PBEsol predicts that the (100) surface of BaRhPdSb$_{2}$ in P4/nmm (7.0 Å thick film) has a DOS near E$_{F}$ (about ±0.2 eV) of 0.817 states/eV per atom.